Simulation summary

crystal & space group & method & result & observed \\
\hline
PbTiO3 & R-3 & DFT (r2SCAN) & energy of formation -2.52 eV per atom & PbTiO3 (macedonite, P4mm): formation enthalpy = -1198.7 kJ/mol (298.15 K) \\
Sc$_2$MnIn & P4/mmm, No. 123 & DFT (r2SCAN) & quadrupole coupling size (Mn) 24.3 MHz; highest NQR line (Mn) 7.28 MHz; field gradient Vzz (In) -7.16 ×10²¹ V/m²; field gradient's asymmetry (In) 0.00; quadrupole coupling size (In) 134 MHz; highest NQR line (In) 22.3 MHz & - \\
La$_2$Pt$_6$P & C2/m, No. 12 & DFT (r2SCAN) & mean Bader basin volume (La) 18.7 Å³; mean Bader basin volume (Pt) 19.5 Å³; mean Bader basin volume (P) 13.3 Å³ & - \\
Cs$_{2}$Al$_{2}$GeSi & P4mm, no. 99 & DFT (r2SCAN) & states at the Fermi level per eV per atom of its element (Al 3p) 0.052; states at the Fermi level per eV per atom of its element (Ge 4s) 0.004; states at the Fermi level per eV per atom of its element (Ge 4p) 0.36; states at the Fermi level per eV per atom of its element (Si 3p) 0.33 & - \\
Ba$_2$RuRhGa$_6$ & Immm, No. 71 & DFT (r2SCAN) & plasma frequency 1.87 eV; rms Fermi velocity 2.62 ×10⁵ m/s; resistivity times mean free path 42.3 ×10⁻¹⁶ Ω m²; lowest plasma frequency 1.70 eV; highest plasma frequency 2.07 eV; resistivity times mean free path along best axis 36.7 ×10⁻¹⁶ Ω m² & - \\
ZrTi$_3$N & Pm-3m, No. 221 & DFT (r2SCAN) & field gradient Vzz (Zr) 0.00 ×10²¹ V/m²; field gradient Vzz (Ti) -7.17 ×10²¹ V/m²; field gradient's asymmetry (Ti) 0.00; quadrupole coupling size (Ti) 42.8 MHz; highest NQR line (Ti) 9.17 MHz; field gradient Vzz (N) 0.00 ×10²¹ V/m² & - \\
CaTiN$_2$ & Pmmn, No. 59 & DFT (r2SCAN) & shear modulus 58.9 GPa; Young's modulus 154 GPa; Poisson ratio 0.30; density 3.60 g/cm³; hydrostatic bulk modulus 120 GPa; universal anisotropy index 2.7 & - \\
C16H15BrCl3NO2 & P-1 & r2SCAN+rVV10 & nearest neighbours (C–Cl) 1.76 Å; nearest neighbours (C–Br) 1.91 Å & - \\
POF & P2$_1$, No. 4 & r2SCAN+rVV10 & energy of formation -2.03 eV per atom & - \\
SrLa$_2$Rh$_9$ & R-3m, No. 166 & DFT (r2SCAN) & reflectance (450 nm) 58 %; reflectance (550 nm) 64 %; reflectance (633 nm) 66 %; reflectance (650 nm) 65 % & - \\
C$_6$H$_6$ClN$_5$ & P2$_1$, No. 4 & r2SCAN+rVV10 shifted to the HSE06 gap & refractive index at long wavelengths 1.80; electronic permittivity 3.23; refractive index at 589 nm 1.85; birefringence at long wavelengths 0.320; birefringence at 589 nm 0.361; Abbe number 20 & - \\
Sr$_2$Pd$_5$Cu$_5$ & Pmmm, No. 47 & DFT (r2SCAN) & volume 17.0 Å³ per atom & - \\
PtIn$_6$Ge$_2$ & P-62m, No. 189 & DFT (r2SCAN) & interband ε2 (3 eV) 14; interband ε2 (5 eV) 3.9 & - \\
Ca$_2$Al(OH)$_6$Br·2H$_2$O & P-1, No. 2 & r2SCAN+rVV10 & energy of formation -1.79 eV per atom & - \\
Ta$_4$VW$_3$ & Pmmm, No. 47 & DFT (r2SCAN) & plasma frequency 5.02 eV; rms Fermi velocity 4.51 ×10⁵ m/s; resistivity times mean free path 9.74 ×10⁻¹⁶ Ω m²; lowest plasma frequency 3.99 eV; highest plasma frequency 6.02 eV; resistivity times mean free path along best axis 7.09 ×10⁻¹⁶ Ω m² & - \\
CaBi$_6$O$_4$(PO$_4$)$_4$ & P-1, No. 2 & DFT (r2SCAN) & elastic constant (C44) 54.8 GPa; elastic constant (C55) 42.7 GPa; elastic constant (C66) 29.8 GPa; elastic constant (C14) -2.2 GPa; elastic constant (C15) -20.9 GPa; elastic constant (C16) -6.7 GPa & - \\